Computed values

low-density a-InGaZnO4 model with ρ = 5.53 g·cm⁻³, O atom (bonded to 1 Ga and 3 Zn; 3.72 Å from the defect) at an O vacancy holding two H (charge +2; as one H on metal and a hydroxyl; the missing O was bonded to 1 In and 2 Ga; nearest metals Ga at 1.7 Å, In at 2.2 Å, Ga at 2.5 Å, Zn at 3.0 Å and Ga at 3.5 Å) by r2SCAN meta-GGA (remark: not checked against measurements; a learned potential made the glass; without the cell's charged background, about 0.2 eV higher per unit of positive charge; with the core hole its sign may differ) → initial-state O 1s binding-energy shift (relative to its element's mean in the defect-free film) 1.11 eV, initial-state O 1s binding-energy shift (relative to the same atom without the defect) -0.06 eV
CHOH* → CH* + OH* on Si-terminated TaSi2(10-12) by rev-vdW-DF2 (remark: not checked against measurements; the surface itself rearranges) → reaction energy (each species adsorbed separately) -1.78 eV